DFT results

1. potassium germanium tribromide (KGeBr3) (R3c): HSE06 calculated bandgap energy 2.33 eV
2. Bi2Pd2Sr (P4/nmm): r2SCAN+rVV10 net spin moment 0.00 μ_B/atom